Compound, Functional, Result
Ag(100)|MgO|NiO at −0.8% strain, PBE+U, electron work function 3.70 eV; energy of ordering 64.8 meV; film stress–thickness product -1.25 N/m; work of separation W_sep 0.327 J/m2
Pd(100)|MgO|NiO|MgO at +1.6% strain, VASP (PBE+U), electron work function 3.33 eV; energy of ordering 70.7 meV; film stress–thickness product -12.2 N/m; work of separation W_sep 0.717 J/m2
Pt(100)|MgO|NiO|MgO at +0.6% strain, VASP (PBE+U), electron work function 3.56 eV; energy of ordering 70.3 meV; work of separation W_sep 0.704 J/m2
Ag(100)|NiO|NiO|NiO at +0.7% strain, VASP (PBE+U), electron work function 3.55 eV; energy of ordering 58.8 meV; work of separation W_sep 0.469 J/m2
Au(100)|NiO|MgO at −2% strain, our DFT code (r2SCAN), electron work function 3.14 eV; energy of ordering 123 meV; work of separation W_sep 0.750 J/m2